bare Ru(0001), reaction [C2H3O2]* + HfI4 → I* + [C2H3O2]HfI3* at a full inhibitor layer of acetic acid (bound by AcOH → C2H3O2* + ½ H2; 7.6 per nm²), less one molecule per cell,, 1.57 nm² cell, gas at 10 Pa; transition-state theory on optB88-vdW//r²SCAN+rVV10 (remark: not checked against measurements; a higher saddle may lie on the way; from a constrained structure, not a true saddle; the top may be a constrained point on the way into the layer; with estimated vibrations); log₁₀ of the net reaction rate per surface site (s⁻¹) at 150 °C, side reactions ignored: -2.9; log₁₀ of the net reaction rate per surface site (s⁻¹) at 250 °C, side reactions ignored: -2.6; log₁₀ of the net reaction rate per surface site (s⁻¹) at 350 °C, side reactions ignored: -2.3
α-quartz silica, Al replacing Si, energetically preferred configuration in each charge state; hybrid DFT (HSE06) (remark: not checked against measurements); V_rel (q = -1, E_F = VBM): 11.1 Å³; V_rel (q = -1, E_F = CBM): -5.8 Å³; change in formation energy per unit tensile biaxial strain in the (001) plane for charge state -1 with the Fermi level at the valence band maximum: -46 meV/%; dE_f/dε for uniaxial stress ∥ [100] (ε > 0 in tension, q = -1, E_F = E_VBM, min. over orientations): -30 meV/%; max ∂E_form/∂ε for [100] uniaxial stress, tension positive, maximum taken over orientations, charge state q = -1, ε_F = VBM: -6 meV/%
wurtzite-structure AlN containing 25 at.% magnesium and 12.5 at.% tantalum relative to total cations, (0001) thin film, -2% epitaxial strain, one Al30Mg12Ta6N48 SQS supercell, lowest unconstrained path found for ferroelectric switching of 48 f.u.; DFT (LDA) (remark: not checked against measurements); ferroelectric switching energy barrier: 67.0 meV per formula unit
gas-phase reaction of MoF6 with CH3CH(CH3)OH to form Mo(CH3CH(CH3)O)F5 by proton transfer and HF elimination; ωB97M-V//ωB97X-D3(BJ) (remark: this method missed its lab check on activation energies); ΔH‡(298 K) relative to separated reactants on the singlet surface: 35.5 kJ mol⁻¹
loss of one H atom from adsorbed CCHCHCHO to the Mo(321) surface, leaving CCHCCHO* and H*; optB88-vdW//rev-vdW-DF2 (remark: the same calculation in rev-vdW-DF2 missed its lab check); barrier height from the adsorbed reactant to the transition state: 0.55 eV
thermal AB-cycle ALD of Mo3Si (A = MoO2Br2, B = SiH4) on Si-terminated Mo3Si(110), doses: 10 Pa for 2 s then 100 Pa for 10 s, with 5 s purges; a mean-field microkinetic model on rev-vdW-DF2 (worse than guessing on published processes) (remark: this model missed its lab check; some by-products' volatility is assumed; saturation is unsure, as dense layers rebuild the surface; no growth of Mo3Si, with solid SiO2 favoured; that may be false, as this functional puts deposition too far uphill); net areal density of Mo atoms added per cycle at 200 °C: 0.00 atoms/nm²; net areal density of Si atoms added per cycle at 200 °C: 0.00 atoms/nm²; net areal density of Mo atoms added per cycle at 300 °C: 0.00 atoms/nm²; net areal density of Si atoms added per cycle at 300 °C: 0.00 atoms/nm²; net areal density of Mo atoms added per cycle at 400 °C: 0.00 atoms/nm²; net areal density of Si atoms added per cycle at 400 °C: 0.00 atoms/nm²
intermediate in the gas-phase ligand-exchange reaction ZrF4 + AlI3 → ZrF3I + AlFI2, singlet state, off-pathway, with both old and new bonds present; ωB97M-V//ωB97X-D3(BJ) (remark: not checked against measurements); relative enthalpy ΔH at 298 K (isolated reactants taken as zero): -114.6 kJ mol⁻¹
gas-phase dissociative ionization e⁻ + BMe(OtBu) → B(OtBu) + CH3⁺ + 2 e⁻; PBE0-D3(BJ)//ωB97X-D3(BJ) (remark: not checked against measurements); thermodynamic energy threshold E_thr at 0 K: 12.55 eV
antipolar orthorhombic (Pbca) ZrO2 with In on 3.12% of the cation sites and Ta on 3.12% of the cation sites, stress-free, one quasi-random Zr30InTaO64 cell; r²SCAN+rVV10; ECN of O: 3.4; mean bond length around O: 2.144 Å
rutile-type TiO2–SiO2 superlattice with (100) interfaces, 1 + 3 cation layers per period, relaxed at zero stress, P2/m, referred to the ideal rutile unit cell axes; DFT (LDA) (remark: the same calculation in PBEsol on the r2SCAN+rVV10 structure missed its lab check); high-frequency dielectric constant along a: 4.24; b-axis optical permittivity: 4.38; c-axis electronic dielectric constant: 5.21
R3m-phase InGaZnO4 doped on the In site at Sb/(Sb + In) = 25 at.% (3.1×10²¹ Sb atoms/cm³), host crystal with unmixed Ga and Zn layers at its undoped r2SCAN lattice constants, regularly spaced neutral dopants, without spin-orbit effects; LAK on r²SCAN geometries (remark: not checked against measurements; one dopant per cell can't show mixed charge states); number of free carriers per dopant atom in the host bands: 0.00
low-density amorphous InGaZnO4 (4.75 g/cm³), In atom (bonded to 4 O; 2.50 Å from the defect) at interstitial H (charge -1; as H on metal; nearest metals Zn at 1.6 Å, In at 2.5 Å, Zn at 2.7 Å, Zn at 3.0 Å and In at 3.1 Å); LAK on r²SCAN geometries (remark: such values missed their lab check, which had only other elements; a learned potential made the glass; usually not the lowest form at this charge; includes a lasting rearrangement of the glass); quadrupole coupling constant C_Q of ¹¹⁵In: -349 MHz
intermetallic NbPd2 [#71], (001) surface orientation, in-plane transport direction orthogonal to [100], no grain boundaries, purely diffuse surface scattering; r²SCAN + a Boltzmann size-effect model (remark: not checked against measurements; its bulk resistivity comes from a calculation that missed its lab check); square-wire resistivity at 295 K and 5 nm linewidth: 27.6 μΩ cm; square-wire resistivity at 295 K and 10 nm linewidth: 19.0 μΩ cm; square-wire resistivity at 295 K and 20 nm linewidth: 14.7 μΩ cm
amorphous Si3N4 surface with 4.3 NH2 nm⁻² and 4.3 NH nm⁻², reaction N-H* + Ru(EtCp)(dmpd) → N-Ru(EtCp)* + Hdmpd (Ru(EtCp)(dmpd) = (2,4-dimethylpentadienyl)(ethylcyclopentadienyl)ruthenium) at a full inhibitor layer of acetylacetone (enol) (bound by Hacac + NH2* → C5H7O2* + NH3; 3.4 per nm²), less one molecule per cell,, 10 Pa gas pressure, 1.16 nm² cell; transition-state theory on rev-vdW-DF2//r²SCAN+rVV10 (remark: not checked against measurements; a higher saddle may lie on the way; crowded by its periodic images; from a constrained structure, not a true saddle; its edge-sharing tetrahedra may be unusually reactive; one patch of a glass that a learned potential made; the constraint may raise the top; the slab has a lower form; with estimated vibrations); Arrhenius activation energy at 250 °C, relative to the adsorbed state: 2.94 eV; base-10 logarithm of the unimolecular rate constant from the adsorbed state in s⁻¹ at 250 °C: -14.0
an O vacancy near the interface of amorphous Al2O3 on amorphous InGaZnO4, 2.0 Å into the amorphous Al2O3 from interface 1, total charge +2, reaction: H in the O vacancy + H on a nearby anion → the vacancy + H2; DFT (r2SCAN) (remark: one path at one site in one model; not checked against measurements); activation barrier in the forward direction: 1.42 eV; reverse barrier: 0.42 eV; energy change of the reaction (products minus reactants): 0.99 eV
(110) surface of GaAs with one OH group bound to each outermost gallium atom and one hydrogen atom to each outermost arsenic atom, Hf atom (in C6H18HfN3; bonded to 3 N, and to O of the surface) of the adsorbed product of the step O-H* + Hf(NMe2)4 → O-Hf(NMe2)3* + HNMe2, areal coverage of 0.74 per square nanometer; r²SCAN on r²SCAN+rVV10 geometries (remark: the surface is metastable, as it has a lower form; the product may have lower forms); ground-state Bader charge of Hf: 2.36 e; Bader charge on Hf in the core-hole state, including the charge of the hole: 2.40 e; change in adsorbate Bader electron population from the ground state to the core-hole state (overestimates electron transfer): 0.26
C (carbon) [#227], substitutional Pt, q = +1, S = 1/2, no scattering by free electrons or holes; HSE06 (partly with r²SCAN force constants) + T-matrix and Boltzmann transport (remark: the same calculation in r2SCAN missed its lab check on dopants that give free carriers; leaves out scattering by the defect's spin or reorientation; rough, as its electronic state depends on the k-points; the force constants are rough); defect concentration n_d that lowers κ_L by 10% at room temperature: 5.9e+17 cm⁻³; defect concentration n_d that lowers κ_L by 50% at room temperature: 1.1e+19 cm⁻³
polar orthorhombic (Pca21) HfO2 with Co on 6.25% of the cation sites and compensating vacancies on 3.12% of the O sites, stress-free, one quasi-random Hf30Co2O62 cell; HSE06 on r²SCAN+rVV10 geometries (remark: not checked against measurements); calculated E_g (counting any defect levels): 4.3 eV
unsupported (011) nanosheet comprising 8 cationic layers of orthorhombic Pca21-Hf0.5Zr0.5O2, polarized along c, alternating planes of hafnium and zirconium, ion pairs added at 1 per 37 Å², F⁻ on the positive face and H⁺ on the negative face; r²SCAN+rVV10 (remark: not checked against measurements); ECoN in cation layer 7 (numbered from the positive face of the polarization): 6.8; ECoN in cation layer 8 (numbered from the positive face of the polarization): 5.3
the gas-phase dissociation TiF4(AsH3)⁺ (in loosely held pieces) → TiF4⁺ + AsH3; ωB97M-V//ωB97X-D3(BJ) (remark: not checked against measurements); D(0 K): 5.00 eV
the gas-phase dissociation HfCl2(OMe)⁺ → HfCl2⁺ + OCH3; ωB97M-V//ωB97X-D3(BJ) (remark: not checked against measurements); D(0 K): 5.63 eV
CF3COOH adsorbed on bare NiAl(110), coverage 1.08 per nm², intact; rev-vdW-DF2 (remark: the same calculation in r2SCAN+rVV10 missed its lab check); adsorption energy E_ads (negative = exothermic): -1.19 eV
H interstitial near the interfaces of Hf0.5Zr0.5O2 on SiO2 on Si(001), 2.0 Å into the amorphous Hf0.5Zr0.5O2 from interface 3, the second interface of SiO2 with Hf0.5Zr0.5O2, bonded to 1 O at charge +1, bonded to 1 Hf + 1 Zr at charge -1; HISS (remark: one site in one model; its depth differs with its charge; the same calculation in HSE06 missed its lab check); thermodynamic charge-state transition energy (+1/-1) from the top of the silicon valence band: 0.62 eV
perovskite-type SrTiO3 in which hafnium replaces 1 of the titanium atoms in 4 formula units, fully strained (001) epi film on LaNiO3, SG P4, pc axes a ≤ b; DFT-PBEsol (remark: the same calculation in r2SCAN+rVV10 missed its lab check; for one orientation of the dopants; the cell is polar, so this may be a frozen ferroelectric's response; r2SCAN+rVV10 missed a lab check of how strain shifts anatase's soft mode; omits the quantum motion that keeps real SrTiO3 non-polar); soft-mode frequency (E ∥ a): 138 1/cm; b-axis soft-mode frequency: 138 1/cm; polar soft-mode frequency ω_SM along c: 126 1/cm; soft-mode fraction of the ionic dielectric constant along a: 0.13; fraction of the b-axis ionic permittivity due to the soft mode: 0.13; fraction of the c-axis ionic permittivity due to the soft mode: 0.37